First-principles data

Crystal & Case & Method & Remark & Result \\
\hline
β-Si3N4(0001) with respective NH2 and NH surface densities of 6.0 and 6.0 nm⁻² & reaction N-H* + PO(OMe)3 → N-PO(OMe)2* + MeOH (first ligand exchange), simulation box cross-sectional area: 1.50 nm2 & rev-vdW-DF2//r2SCAN+rVV10 & not checked against measurements & energy of adsorption of the unreacted species (exothermic taken as negative) -0.59 eV; E(separated products) − E(separated reactants) -0.24 eV; energy of reaction ΔEr at the most favourable site studied (reactants and products both separated) -0.37 eV; ΔE (separated reactants → adsorbed products, before desorption) -0.60 eV; E_des of the gas-phase product 0.36 eV \\
Ge(111), with one H on each top Ge atom & etch step (*Ge)SiH2(OH) + H(g) → *Ge• + SiH3(OH)(g) (H• breaking the last Si-Ge back bond, from the Si side), 1.25 nm² cell & HSE06-D3(BJ)//r2SCAN+rVV10 & not checked against measurements & adsorption energy of the unreacted molecule (negative = exothermic) 0.00 eV; E_rxn, isolated reactants to isolated products -0.94 eV; reaction energy before product desorption, relative to the separated reactants -1.29 eV; desorption energy of the volatile product 0.35 eV \\
H-terminated Si(111) except at the reaction site & reaction AsH2C(CH3)3(g) → AsHC(CH3)3* + H* (dissociative adsorption) at two neighbouring top atoms (bare Si and bare Si), slab model with a 1.15 nm² lateral cell & HSE06-D3(BJ)//r2SCAN+rVV10 & not checked against measurements & precursor-state adsorption energy before reaction (negative = bound) -1.46 eV; energy of the product relative to the separated reactants -2.90 eV \\
hydroxylated (101) face of α-cristobalite (SiO2) bearing 4.9 Q³ silanols per nm² & etch step (*O)3Si(NH2) + HCl(g) → (*O)3SiCl + NH3(g) (HCl replacing NH2), simulation box with 1.63 nm² in-plane area & HSE06-D3(BJ)//r2SCAN+rVV10 & not checked against measurements; a proton is already shared or passed in the adsorbed state & adsorption energy of the pre-reaction complex (negative if exothermic) -0.86 eV \\